[RPBE//rev-vdW-DF2] reaction Rh(EtCp)(CO)2* → Rh(CO)2* + (EtCp)* on Rh(111) precovered with 1.3 (EtCp) per nm², 1.57 nm² cell (remark: only an estimate, as no saddle converged; the clean surface's value is doubtful): ΔETS relative to the clean surface (gas-phase reference for both) = 1.13 eV
[rev-vdW-DF2] reaction Ru(chd)(CO)3* → Ru(cyclo[CH2CHCHCHCHCH])(CO)3* + H* on Ru(10-15) precovered with 5.9 O per nm², 1.69 nm² cell, chd: 1,3-cyclohexadiene (remark: this method missed its lab check on clean surfaces' barriers; the layer rearranges into a higher form than its reference, and a lower one may exist; the search may have missed a lower arrangement of the layer; the clean surface was searched harder than the layer; it binds differently on the clean surface): ΔETS relative to the clean surface (gas-phase reference for both) = 1.94 eV